Computed values

compound	space group	system	functional	remark	result
BeLa₃AlS₇	P6₃	P on the S site (site 1 of 3), sublattice concentration 1/28	r2SCAN meta-GGA	-	net μ_spin per cell 1 μ_B; maximum local spin moment 0.314 μ_B
La₃Zn₂Ga	Cmmm	-	r2SCAN meta-GGA	-	theoretical band gap 0.00 eV
Ni₂CuAl₄	Amm2	(010) surface, slab thickness = 6.9 Å	MS1	-	work function 4.10 eV
ZrSnSe4	-	neutral Se vacancy (site 1 of 3) in a sheet, 36-atom cell	HSE06 hybrid DFT	doubtful: the run may have ended in a false, metastable or unconverged electronic or spin state	work function 5.04 eV
silicon dioxide (SiO₂)	Cc	Ag on the Si site (site 2 of 2), sublattice concentration 1/12	DFT-LDA	-	net μ_spin per cell 3.001 μ_B; maximum local spin moment 0.801 μ_B
Po₃Bi₂	R3̄m	isolated sheet, 2 monolayers	r²SCAN+D3(BJ)	-	mean nearest-neighbor separation 3.179 angstrom; thickness excluding van der Waals radii 18.31 angstrom; mean interlayer spacing ⟨d⟩ 10.56 angstrom
Nb₄C₂SiGe	P6̄m2	(112̄0) surface, slab thickness = 4.8 Å	r2SCAN meta-GGA	-	specific surface energy 2.34 J m⁻²
MgPb2S2Se	P3m1	Cl substituting for Se, 1 in 4	r²SCAN+rVV10	-	energy of substitution -0.33 eV